DFT results

Compound  Symmetry  System  Method  Remark  Result
ordered Sn2.5Ge0.5N4  No. 166  -  LDA  -  volume per atom 12.8 Å³/atom
La8CoCu2  No. 12  Ni dopant on a Cu site, 1 of 6 replaced  HSE12  -  density of states N(E) averaged over approximately EF ± 0.4 eV 0.788 states/eV per atom
bismuth trifluoride(110) surface  No. 63  film 13.7 angstroms in thickness  optPBE-vdW  -  calculated electronic band gap 4.78 eV
Hf2FeIn(110) surface  No. 123  film 10.7 angstroms in thickness  r²SCAN  -  workfunction 4.19 eV
MnAu2Zn(110) surface  No. 225  film 4.4 angstroms in thickness  HSE06  -  workfunction 4.33 eV
ScW2Al4  I4/mmm  -  PBEsol  -  density of states N(E) averaged over approximately EF ± 0.4 eV 0.467 states/eV per atom
MgAgAs-type ErNiSb  -  Si dopant on a Sb site, 1 of 8 replaced  r²SCAN  -  energy of substitution 1.12 eV
Cd2ZnSSe2  No. 6  Te dopant on a Se site (site 3 of 4), 1 of 8 replaced  r²SCAN  -  unit cell dimension a 7.273 Å; unit-cell parameter b 4.153 Å; c 10.26 Å; average of the 4 shortest interatomic distances from the doping site 2.729 Å; relative change in volume per atom 1.752 %
Sc4AsTe4(010) surface  No. 12  film 8.0 angstroms in thickness  PBEsol  -  density of states N(E) averaged over approximately EF ± 0.2 eV 0.466 states/eV per atom
BaSr2ReO6  No. 87  -  PBEsol  -  heat of formation -2.40 eV atom⁻¹
InGa5Sb6  No. 146  neutral In on the Ga site (site 2 of 3), 24 atoms per supercell, pure elements as reference  HSE06  doubtful: it includes the strain energy of another functional's geometry  formation energy E_f 0.19 eV
CoSeBr  No. 59  nanosheet, number of layers: 1  TASK  -  density of states N(E) averaged over approximately EF ± 0.2 eV 0.225 states/eV per atom; largest on-site spin moment 0.190 μB
SiBiTe3  No. 162  -  rVV10  -  hole effective mass (harmonic mean over directions) 0.274 mₑ; modulus of rigidity (Hill average) 12.19 GPa; polycrystalline Young's modulus (Hill) 31.44 GPa; C11 57.18 GPa; C12 20.19 GPa
orthorhombic SrCuO2  -  W dopant on a Cu site, 25% W-doped  r2SCAN+SOC  -  density of states N(E) averaged over approximately EF ± 0.4 eV 0.189 states/eV per atom
LiCaAs  -  slab model of the (001) surface, approx. thickness 8 Å, Ba instead of the outermost Ca  SOGGA  -  ionization energy 1.84 eV
Ta2MoCo  No. 123  -  MACE-MPA-0 (machine-learned potential)  -  heat of formation -0.15 eV atom⁻¹